| formula | space group | system | functional | work function [eV] |
|---|---|---|---|---|
| cubic AuSb | Fm-3m | (110) surface, 10.0 Å film | HSE12s | 4.83 |
| Pd2Bi | Cmc21 | (110) surface, 10.1 Å film | MS-B86bl | 4.13 |
| Ta2Al | - | (101) film, about 10 Å thick, with Ga for the outermost Al | r2SCAN | 4.10 |
| tetragonal Ta2Se | P4/nmm | two-dimensional crystal, 3 layers | rMS-RPBEl | 3.51 |